Q: What does harmonic transition-state theory on RPBE//rev-vdW-DF2 give for the reaction CH3CH(CH3)NCH2* → CH3CH(CH3)NCH* + H* on Ni/Si-terminated NiSi(111)?
A: The log10 kf(200 °C) in s⁻¹ is 7.9, the log10 kf(300 °C) in s⁻¹ is 8.9, the log10 kf(400 °C) in s⁻¹ is 9.6, the log10 of the site-normalized backward rate constant in s⁻¹ at unit coverages, 300 °C is 7.7 and the log10 of the reactive sticking coefficient at 300 °C is -0.1.

Task: estimate the detailed balance with unit sticking on rev-vdW-DF2 result for CH3CH(CH3)NC(CH3)NC(CH3)CH3 adsorbed on Co/Si-terminated CoSi(100) (remark: this method missed its lab check on binding energies).
Answer: log10(k_des/s⁻¹) at 200 °C -7.2, log10(k_des/s⁻¹) at 300 °C -2.3 and log10(k_des/s⁻¹) at 400 °C 1.2

Q: What does ωB97M-V/C-PCM//B3LYP-D4 give for the aqueous cleavage of the Si-B bond of Si(OH)3-BH3⁻ (a cluster model of boron-doped silicon) by HF2⁻ (with 3 extra water molecules treated explicitly, 1 mol L⁻¹ etchant, direct pathway involving no adduct) (remark: this method missed its lab check; continuum solvation is poor at so high a charge)?
A: The Gibbs free energy of the reactant complex relative to the separated reactants at 25 °C is 17.9 kJ mol⁻¹, the Gibbs energy at 25 °C of the hydrogen-transfer transition state TS1 with respect to the infinitely separated reactants is 113.4 kJ mol⁻¹, the G(intermediate) − G(separated reactants) with the bond still intact at 25 °C is 34.6 kJ mol⁻¹, the Gibbs energy of the second transition state relative to the separated reactants (Si-F forms and Si-B breaks, 25 °C) is 69.4 kJ/mol and the G_rel of the product complex (25 °C, reference: infinitely separated reactants) is -99.3 kJ mol⁻¹.

Q: What does ωB97M-V/SMD//B3LYP-D4 with 12 explicit outer waters give for the aqueous half-reaction [Ru(C2H4NO2)(H2O)4]²⁺ + e⁻ ⇌ [Ru(C2H4NO2)(H2O)4]⁺ (ligand, in any protonation state: glycinate) (remark: the method's mean absolute error on like measurements is 0.19 V)?
A: The standard electrode potential vs SHE is 0.21 V.

Q: What does HSE06 ΔSCF on r²SCAN geometries give for an In atom (with a share of the trapped electrons; neighbours O at 2.12, 2.14, 2.16 and 2.33 Å; nearest metal In at 2.90 Å; 3.68 Å from the defect) at an O vacancy holding one H (charge -1; as H on metal; the missing O was bonded to 3 In; nearest metals In at 2.0 Å, In at 2.2 Å, In at 2.3 Å, Ga at 3.2 Å and Zn at 3.6 Å) in reduced-density amorphous InGaZnO4 (ρ = 4.75 g cm⁻³) (remark: not checked against measurements; a learned potential made the glass; it may ionize in a larger cell; metals trap two of the electrons, and in HSE06 such forms are almost never as stable as charge +1; without the cell's charged background, about 0.2 eV higher per unit of positive charge)?
A: The XPS chemical shift ΔEb of the In 3d level relative to its mean in the defect-free film is -0.86 eV.

Q: What does rev-vdW-DF2 give for the dissociation of BOC(CF3)(CHC(CF3)(O))* into hfac* and B* on Ir(211) (hfac: hexafluoroacetylacetonate) (remark: not checked against measurements)?
A: The ΔE_rxn (species adsorbed separately) is 0.36 eV.

Q: What does RPBE//r²SCAN+rVV10 give for the reaction H2O(g) → O(surface) + H2(g) on Cl/Si0.5Ge0.5(100)-(2×1) (one Cl per dimer atom) + 13.1 O(ads) per nm² (1.23 nm² supercell) (remark: r2SCAN+rVV10 missed its lab check on metals; a rebuilt layer, which a real surface needn't reach; one random arrangement of the alloy)?
A: The mean ΔE_rxn from zero up to this coverage is -0.95 eV.

Q: What does RPBE//rev-vdW-DF2 give for Br adatom on Mo(321) (remark: the same calculation in rev-vdW-DF2 missed its lab check)?
A: The adsorption energy, with more negative values meaning stronger binding is -3.80 eV and the formation energy relative to HBr(g) and H2(g) is -2.20 eV.

Q: What does scalar-relativistic r²SCAN give for the Ni–Rh pair (neutral atoms, isolated) (lowest-energy spin-unrestricted solution found)?
A: The ⟨S²⟩(R = 0.7 Å) is 3.75, the ⟨S²⟩(R = 0.8 Å) is 3.76, the ⟨S²⟩(R = 0.9 Å) is 3.76, the ⟨S²⟩(R = 1 Å) is 3.76, the ⟨S²⟩(R = 1.1 Å) is 3.76 and the ⟨S²⟩(R = 1.2 Å) is 0.82.

Task: estimate the DFT (PBEsol) result for a single Mo adatom on Ru(0001) with Ge in a quarter of its top layer (remark: the same calculation in r2SCAN+rVV10 missed its lab check on metal adatoms; the added element's arrangement is assumed).
Answer: E_ads (vs. isolated atom, negative = bound) -5.553 eV

Task: estimate the HSE06-D3(BJ)//r²SCAN+rVV10 result for the ligand transfer F* + Si(CH3)3(NMe2) → NMe2* + SiF(CH3)3, which hands NMe2 to a top Hf atom (originally bonded to 5 F and 1 O) on amorphous HfO2 with 6.7 F per nm² (1.19 nm² cell) (remark: not checked against measurements; one patch of a glass that a learned potential made; the surface is metastable, as it has a lower form).
Answer: E_ads before reaction (negative = bound) -1.15 eV, ΔE_rxn (separated reactants → adsorbed products, before desorption) -0.50 eV and ΔEr between separated reactants and separated products, surface in its lowest-lying structure found -0.37 eV

Q: What does r²SCAN+rVV10 give for the reaction O-H* + (O)2GaMe* → (O)3Ga* + CH4 (later ligand exchange; following O-H* + GaMe3 → O-GaMe2* + CH4 and then O-H* + O-GaMe2* → (O)2GaMe* + CH4; the grafted Ga is bonded to two O of the surface) on amorphous SiO2 surface with an OH density of 4.1 nm⁻² (1.45 nm² supercell) (remark: this method missed its lab check on barriers; may be largely strain; one patch of a glass that a learned potential made)?
A: The E_act is 2.27 eV and the reverse barrier height with respect to the products in their adsorbed state is 1.11 eV.

Q: What does HSE06-D3(BJ)//r²SCAN+rVV10 give for the reaction Co* + 2 Cl* + 2 THF(g) → Co vacancy + CoCl2(THF)2(g) at a top Co atom (originally bonded to 5 Cl) on CoCl2(10-14) slab (1.49 nm² supercell) (remark: not checked against measurements)?
A: The overall energy of reaction per atom etched is 1.06 eV.

Q: What does HSE06 hybrid DFT give for Al_Zn + H near the interface of amorphous Al2O3 on amorphous InGaZn4O7 (0.1 Å into the a-InGaZn4O7 from interface 1) (remark: one site in one model; the passivant doesn't stay bonded at the defect; its depth differs with its charge; not checked against measurements)?
A: The E_bind (> 0 if bound) relative to interstitial H 6.9 Å into amorphous InGaZn4O7, EF at VBM (a-InGaZn4O7) is -0.34 eV, the H binding energy relative to interstitial H 6.9 Å into a-InGaZn4O7, positive if bound, EF at midgap of a-InGaZn4O7 is -0.34 eV and the binding energy relative to interstitial H 6.9 Å into amorphous InGaZn4O7, bound positive, Fermi level at the amorphous InGaZn4O7 conduction band edge is -0.34 eV.

Task: estimate the r²SCAN+rVV10 result for the reaction Hf(NMe2)4 → C8H23HfN4* + H* (by C-H scission; Hf(NMe2)4 = tetrakis(dimethylamido)hafnium) at a full inhibitor layer of benzenethiol (bound by PhSH → C6H5* + S* + ½ H2; 2.0 per nm²) on bare W(110) (1.48 nm² cell) (remark: an unconfirmed saddle).
Answer: partial charge of the reacting C atom at the transition state from Bader analysis 0.55 e and partial charge of the reacting H atom at the transition state from Bader analysis -0.25 e

Task: estimate the ωB97M-V//r²SCAN+rVV10 result for the reaction GeH4(g) + Cl* → H* + GeH3Cl(g) (exchange with a surface group; the two bonds swap partners) at a surface Si atom on Cl-covered Si(001)-2×1, strained by +1.5% in its plane (2.44 nm² cell) (remark: not checked against measurements).
Answer: activation energy with respect to the adsorbed reactant 1.62 eV, ETS relative to separated reactants 1.46 eV, reverse barrier height with respect to the products in their adsorbed state 1.46 eV and overall reaction barrier, maximum energy rise from any state to a subsequent state, including product desorption 1.62 eV

Q: What does r²SCAN on r²SCAN+rVV10 geometries give for a C atom (bonded to 2 H, N and C; one of 2 alike) of gaseous bis(1-dimethylamino-2-methyl-2-propoxo)nickel (Ni(dmamp)2) (free gas-phase molecule)?
A: The Q_Bader of C (ground state) is 0.34 e and the Bader charge on core-ionised C, counting the hole's positive charge is -0.76 e.

Task: estimate the transition-state theory on rev-vdW-DF2//r²SCAN+rVV10 result for the reaction Si2H6(g) → SiH3* + SiH3* (dissociative adsorption) at the two atoms of one dimer (bare Si and bare Si) on H-passivated Si(001)-2×1, except at the reaction site, with a single Ga atom in the closest non-bonded top-layer site of the same type (bare Ga (no H), cell area 2.36 nm²) (remark: r2SCAN+rVV10 missed its lab check on barriers).
Answer: log10 r (r in s⁻¹ per free site), from the gas phase at 1 Torr and 400 °C 1.2, log10 r (r in s⁻¹ per free site), from the gas phase at 1 Torr and 600 °C 1.4, log10 r (r in s⁻¹ per free site), from the gas phase at 1 Torr and 800 °C 1.6, log10 r (r in s⁻¹ per free site), from the gas phase at 1 Torr and 1000 °C 1.8, log10 of the surface reaction rate constant in s⁻¹, starting from the adsorbed state, at 400 °C 7.9 and log10 of the surface reaction rate constant in s⁻¹, starting from the adsorbed state, at 600 °C 8.9

Task: estimate the HSE06 hybrid DFT result for complex of O_Se and an adjacent in-plane V_Se in a free-standing 2H-phase WSe2 monolayer (remark: a lower bound, as the guest's own compounds aren't counted; not checked against measurements).
Answer: neutral defect formation energy (W-rich, O from O2 gas) -0.40 eV and neutral defect formation energy (Se-rich, O from O2 gas) 1.54 eV

Task: estimate the r²SCAN with HSE06 band edges result for Ga on Nb's site in B-Nb2O5 (C2/c) (remark: a further charge may be stable).
Answer: upper limit of the stable charge-state range 0.00 e and q_min (lowest stable charge state) -2 e

Q: What does optB86b-vdW give for few-layer MoS2 (N = 3, stacking order AbA BcB CbC) (registry given bottom first, anions in caps) (remark: not checked against measurements)?
A: The perpendicular separation of neighbouring atomic planes across the gap between layers 1 and 2 from the bottom is 3.038 angstrom and the perpendicular separation of neighbouring atomic planes across the gap between layers 2 and 3 from the bottom is 3.059 angstrom.

Q: What does transition-state theory on CCSD(T)//PBE0-D3(BJ) give for the gas-phase reaction GeMe3(NEt2) → GeHMe3 + EtN=CHMe (remark: not checked against measurements)?
A: The log10[k∞(200 °C)/s⁻¹] is -22.0, the log10[k∞(300 °C)/s⁻¹] is -15.8 and the log10[k∞(400 °C)/s⁻¹] is -11.5.

Task: estimate the r2SCAN meta-GGA result for fcc Cu(111) with 4.5 nm⁻² of Cl, randomly deposited and then annealed (averaged over 2 configurations, surface cell area 89 Å²).
Answer: d_Cu-Cl (mean, added atom–substrate bonds) 2.37 angstrom

Q: What does ωB97M(2)//PBE0-D3(BJ) give for the gas-phase reaction ZrBr(NMe2)3 → Zr(NMe2)3 + Br (remark: not checked against measurements)?
A: The reaction enthalpy for bond cleavage at 298 K is 467.9 kJ mol⁻¹.

Q: What does ωB97M-V//ωB97X-D3(BJ) give for gaseous PBr2 (name: phosphorus dibromide)?
A: The energy change of the cation on relaxation from the neutral geometry is -0.17 eV and the energy change of the anion on relaxation from the neutral geometry is -0.20 eV.

Q: What does r²SCAN+rVV10 on rescaled rev-vdW-DF2 geometries give for substitutional C at the Co site 1.9 Å below the Co/Si-terminated CoSi2(110) surface (remark: the same calculation in rev-vdW-DF2 missed its lab check on pure metals)?
A: The substitutional formation energy (C from CH4(g) − 2 H2(g), Co to ferromagnetic solid Co) is 3.84 eV and the segregation energy E_seg with respect to the same type of site at a depth of 3.8 Å (negative if this site is favoured) is -0.43 eV.

Task: estimate the LAK on r²SCAN geometries result for an O atom (bonded to 4 In; 3.01 Å from the defect) at an O vacancy (charge 0; the missing O was bonded to 2 In, 1 Ga and 1 Zn; nearest metals In at 1.4 Å, Ga at 1.7 Å, Zn at 2.5 Å, In at 2.5 Å and In at 3.7 Å) in amorphous multicomponent oxide with In, Ga and Zn cations in a mole ratio of 3:1:1 (remark: such values missed their lab check; a learned potential made the glass).
Answer: ¹⁷O QCC (C_Q) -1.61 MHz

Task: estimate the r²SCAN+rVV10 result for clean p(2×2) Ge(100) with tilted (buckled) surface dimers and adsorbed MoCl5 (molecularly adsorbed at 0.78 per nm²).
Answer: q_ads (Bader, net) -1.12 e, E_vac(after adsorption) − E_vac(before adsorption) 0.60 eV and adsorbate spin magnetic moment from Hirshfeld partitioning (absolute value) 2.91 Bohr magnetons

Q: What does r2SCAN meta-GGA give for an ordered alloy with P on 1 of 4 As sites in GaAs (F-43m) (neutral Ga4As3P cell of symmetry P-43m, in shear on (111) along [11-2], other stresses relaxed)?
A: The shear-induced dilatation at 21% shear strain is -0.8 %, the shear-induced dilatation at 24.5% shear strain is -1.2 %, the shear-induced dilatation at 28% shear strain is -1.7 %, the shear-induced dilatation at 31.5% shear strain is -2.3 %, the shear-induced dilatation at 35% shear strain is -3.0 % and the shear-induced dilatation at 38.5% shear strain is -3.9 %.

Q: What does r²SCAN on HSE06 geometries give for Mg on the Ti site in rutile titanium(IV) oxide (P42/mnm) (charge -1, spin 1/2, about Cs symmetry, nucleus: O with 3 Ti at 1.94 to 1.98 Å, 2.69 Å from the atom with the most spin, mean of 2 alike) (remark: this charge is never the stable one; in a test radical the isotropic part was over 25% off the all-electron value)?
A: The isotropic ¹⁷O HFCC is -5.02 MHz and the A_dip(¹⁷O) (A∥ = A_iso + 2A_dip) is -5.15 MHz.

Q: What does r2SCAN meta-GGA give for LiNbO3 (R3c) (LiNbO3-type structure, in tension along [10-11], other stresses relaxed) (remark: not checked against measurements; approximate; only a few wavevectors were tested)?
A: The σ_true at first loss of stability (elastic instability) is 10.4 GPa and the nominal tensile strain at the onset of instability is 9.0 %.

Q: What does RPBE//rev-vdW-DF2 give for H adlayer on the mixed Al/Sc-terminated Al3Sc(111) surface (supercell area of 1.16 nm²) (remark: not checked against measurements)?
A: The mean formation energy per adsorbate at 0.9 per nm², against H2(g) is -0.30 eV, the mean formation energy per adsorbate at 3.4 per nm², against H2(g) is -0.27 eV, the mean formation energy per adsorbate at 6.9 per nm², against H2(g) is -0.21 eV, the mean formation energy per adsorbate at 10.3 per nm², against H2(g) is -0.14 eV, the mean formation energy per adsorbate at 13.8 per nm², against H2(g) is -0.08 eV and the mean formation energy per adsorbate at 17.2 per nm², against H2(g) is 0.03 eV.